Calculated properties

[r2SCAN meta-GGA] Fe2Ge (#57): volume = 12.7 Å³/atom
[r2SCAN+rVV10] SrN4 (#141): formation energy = -0.33 eV/atom
[r2SCANh] Zn16Al15Ge2As15S16 (R3m): calculated band gap with spin-orbit coupling = 1.85 eV, density = 3.94 g/cm³, energy above competing phases = 37 meV/atom
[r2SCAN meta-GGA] Ca2InGaO5 (#46): density = 4.77 g/cm³, energy above competing phases = 61 meV/atom, cohesive energy = 5.12 eV/atom
[r2SCAN meta-GGA] Ni6TlInN2 (#225), (100)-oriented surface, slab: large: adsorption energy of H by r2SCAN = -0.34 eV
[HSE06 hybrid DFT] LiBa3SiTe4I3 (#173): volume = 38.8 Å³/atom
[r2SCAN meta-GGA] In9B28N37 (#143): formation energy = -1.00 eV/atom
[PET-MAD, by classical dynamics] anatase TiO2 (I41/amd), element: O, temperature: 1200, vacancies: 2: log10 of O's tracer diffusion coefficient (or its upper limit) at 1200 K with 2% of its sites empty, in dynamics under a universal potential = -6.62 cm²/s, log10 of O's ionic conductivity (or its upper limit) at 1200 K with 2% of its sites empty, in dynamics under a universal potential = -0.42 S/cm, activation energy of O's diffusion with 2% of its sites empty, in dynamics under a universal potential = 0.11 eV